formula & case & method & remark & result \\
\hline
hydroxylated β-Ga2O3(010) (5.8 terminal OH/nm², 5.8 bridging OH/nm²) & Ga atom (in CH4GaO; bonded to O and C, and to 2 O of the surface) of the adsorbed product of the step O-GaMe2* + H2O → O-GaMe(OH)* + CH4 (earlier: GaMe3 binds at O-H and loses Me as CH4), adsorbate coverage of 0.73 per nm² & PBEsol ΔSCF on r2SCAN+rVV10 geometries & its lab check passed, but had no case like this; the product may have lower forms & core-level Ga 2p3/2 binding-energy shift (relative to the substrate's own line) 0.53 eV \\
GaN (10-10) face with all top gallium sites singly occupied by NH2 and all top nitrogen sites singly occupied by hydrogen & surface Ga atom (bonded to 3 N, and to O of the adsorbate; 1.9 Å below the adsorbate-free surface's top heavy atom) beside reacted O3 (split into H2NO (with NH2 from the slab, with no bond to the surface) and O2 (on Ga)), adsorbate coverage of 1.01 per nm² & r2SCAN ΔSCF on r2SCAN+rVV10 geometries & its lab check passed, but had no case like this; other products may be lower & core-level Ga 2p3/2 binding-energy shift (relative to the substrate's own line) 0.18 eV; initial-state part of the Ga 2p3/2 shift (relative to the substrate's own line) -0.01 eV; final-state (screening) part of the Ga 2p3/2 shift (relative to the substrate's own line) 0.19 eV \\